Simulation summary

## θ-Al2O3 (C2/m), Si on Al's site, charge +1, Cs symmetry
PBEsol at r²SCAN's lattice results
average Si–O bond length over 4 bonds to the defect Si: 1.655 Å

## cubic indium oxide, Mg-on-In substitution adjacent to a Si-on-In substitution (Mg_In–Si_In), C1 geometry, q = 0
r2SCAN meta-GGA results
remark: the structure may be metastable in r2SCAN; further local modes may be missing
average Si–O bond length over 4 bonds to the defect Si: 1.689 Å
average Mg–O bond length over 3 bonds to the defect Mg: 2.100 Å
net μ_spin: 0 μB

## cubic yttrium oxide, F-on-O substitution adjacent to a Si-on-Y substitution (F_O–Si_Y), C1 geometry, q = +2
HSE06 at r²SCAN's lattice results
average Si–O bond length over 4 bonds to the defect Si: 1.684 Å
average F–Y bond length over 3 bonds to the defect F: 2.276 Å

## wurtzite ZnO (P63mc), Cu on Zn's site next to Si on Zn's site, charge +1, C1 symmetry
r2SCAN meta-GGA results
average Si–O bond length over 4 bonds to the defect Si: 1.659 Å
net μ_spin: 0 μB

## hexagonal lanthanum oxide, Si-on-La substitution (Si_La), q = +1, near-C_3v geometry
RPBE at r²SCAN's lattice results
average Si–O bond length over 4 bonds to the defect Si: 1.670 Å